Formula, Space group, Method, Result
cubic K4 Mg1 O12 U3, Im-3m, DFT (r2SCAN), formation energy -3.0 eV per atom
tetragonal In4 Ir1 Pd2, I4/mmm, DFT (r2SCAN), bulk modulus 129 GPa
Y6ZnS4, Cmcm, DFT (r2SCAN), width of hyperbolic range 0.00 eV; mean interband ε2 from 800 to 2500 nm 30
triclinic C22H28CoN2O10, P-1, r2SCAN+rVV10, formation energy -0.4 eV per atom
niobium trisulphide-HP, -, r2SCAN+rVV10, elastic constant (C44) 36.3 GPa; elastic constant (C55) 26.1 GPa; elastic constant (C66) 22.3 GPa; elastic constant (C15) 4.3 GPa; elastic constant (C25) 6.3 GPa; elastic constant (C35) 12.8 GPa
Ba5MgZn4, P4/mmm, DFT (r2SCAN), interband ε2 (0.5 eV) 40; interband ε2 (0.75 eV) 31; interband ε2 (1 eV) 24; interband ε2 (1.25 eV) 16; interband ε2 (1.5 eV) 10; interband ε2 (2 eV) 13
Li4TiSe4, I-42m, DFT (r2SCAN), electron density of states mass 1.6 m_e; effective density of conduction states at 300 K 5e+19 per cm³; distance to the next conduction band 0.06 eV; hole mass 2.3 m_e; hole density of states mass 4.6 m_e; effective density of valence states at 300 K 2.5e+20 per cm³
tetragonal Ga1 Ni6 Sb1, P4/mmm, DFT (r2SCAN), shear modulus 87.7 GPa; Young's modulus 229 GPa; Poisson ratio 0.31; density 9.57 g/cm³; hydrostatic bulk modulus 196 GPa; universal anisotropy index 0.42
cubic Rb3 Sb1 Se4, I-43m, r2SCAN+rVV10, distance to the next valence band 0.00 eV
tetragonal O4 Pd1 Sb2, P4/ncc, DFT (r2SCAN), absorption of a small sphere in water (400 to 700 nm) 4.1 μm²/μm³; absorption of a small sphere in water (700 to 1350 nm) 1.0 μm²/μm³
cubic Cl6 Li1 Pu1 Rb2, Fm-3m, r2SCAN+rVV10, nearest neighbours (Li–Cl) 2.51 Å; nearest neighbours (Pu–Cl) 2.68 Å; nearest neighbours (Rb–Cl) 3.67 Å
orthorhombic Mo5 Nb1 Ta6, Cmmm, DFT (r2SCAN), elastic constant (C11) 305 GPa; elastic constant (C12) 213 GPa; elastic constant (C13) 165 GPa; elastic constant (C22) 312 GPa; elastic constant (C23) 168 GPa; elastic constant (C33) 349 GPa